Simulation summary

According to HSE, an added P atom (bonded to 3 C at 1.80 Å; 0.8 Å into the 4H-SiC from the interface at the Si face (0001) of 4H-SiC) at a C dangling bond (backed by three C, a C on a Si site of the top layer) with P in place of the C (charge +1; spin moment 1 μB; 0.8 Å into the 4H-SiC from the interface at the Si face (0001) of 4H-SiC) in a stack of model 4 of the polar SiO₂/4H-SiC interfaces (remark: one small model of the interface) has an intrinsic-atomic-orbital (IAO) charge of P (ground state) of 1.02 e.